Simulation summary

compound & symmetry & system & method & result \\
\hline
RuAg4 & R-3m & - & optB88-vdW & magnetic moment per atom 0.17 μB per atom \\
TiSi3O8 & P-4 & on the lattice of GeSi3O8 & HISS & theoretical minimum direct band gap 7.517 eV \\